When In5BP6 (space group No. 12) is calculated with TM, the formation energy is 0.15 eV per atom.
We ran PET-OMAD-S (machine-learned potential) on GaB4AsSb4 (space group No. 160) and found that its formation energy is 0.25 eV per atom.
When Co4SiGe (space group No. 31) is calculated with r2SCAN+rVV10, the formation energy is -0.18 eV per atom.
When BaCu2Sb2 (space group No. 129) is calculated with PET-OMat-S (machine-learned potential), the formation energy is -0.46 eV per atom.
When Cu3Te2 (space group No. 63) is calculated with GGA-PBEsol, the formation energy is 0.03 eV per atom.
We ran r2SCAN+rVV10 on CrTa4ZrB6 (space group No. 10) and found that its formation energy is -0.51 eV per atom.
When NaHgSe (space group No. 12) is calculated with HSE (remark: doubtful: it includes the strain energy of another functional's geometry), the formation energy is -0.67 eV per atom.
We ran GGA-PBEsol on Mn2CoPt (space group No. 123) and found that its formation energy is -0.07 eV per atom.
When MgBe2Zn2S5 (space group No. 160) is calculated with HSE, the formation energy is -1.08 eV per atom.
When Zr5Mn3 (space group No. 123) is calculated with PET-OMat-S (machine-learned potential), the formation energy is -0.05 eV per atom.
When CrCu2Pd (space group No. 225) is calculated with PET-OMat-S (machine-learned potential) (remark: not the ground state), the formation energy is 0.13 eV per atom.
We ran SevenNet-0 (machine-learned potential) on Ta3Co7FeAl (space group No. 156) and found that its formation energy is -0.27 eV per atom.
We ran SevenNet-l3i5 (machine-learned potential) on BSc3Al3Sb7 (space group No. 160) and found that its formation energy is -0.10 eV per atom.
We ran r2SCAN+rVV10 on C16H48Ge4Tl2P2 (space group No. 2) and found that its formation energy is -0.13 eV per atom.
We ran r²SCAN on MgZnSe2 (space group I-42d) and found that its formation energy is -1.15 eV per atom.
We ran r²SCAN on Tl4SnSe8 (space group No. 160) and found that its formation energy is -0.20 eV per atom.
When Cu2MoI6 (space group No. 148) is calculated with rev-vdW-DF2, the formation energy is -0.41 eV per atom.
We ran r²SCAN on Ti2Co3Ga (space group No. 166) and found that its formation energy is -0.28 eV per atom.
When MgPb3Se2Te2 (space group Cmm2) is calculated with DFT-LDA (remark: doubtful: it includes the strain energy of another functional's geometry), the formation energy is -0.56 eV per atom.
When NbSSe (space group P3m1) is calculated with HSE06+D3(BJ) (remark: doubtful: it includes the strain energy of another functional's geometry), the formation energy is -1.09 eV per atom.
We ran r²SCAN on FeRu5Si4 (space group No. 123) (remark: not the ground state) and found that its formation energy is -0.55 eV per atom.
We ran HSE on Hf2Rh6C (space group No. 225) (remark: doubtful: it includes the strain energy of another functional's geometry) and found that its formation energy is -0.94 eV per atom.
We ran GGA-PBEsol on Cs2SnCl2At2 (space group No. 139) and found that its formation energy is -1.39 eV per atom.
We ran GGA-PBEsol on ScSiO (space group R-3m) and found that its formation energy is -2.14 eV per atom.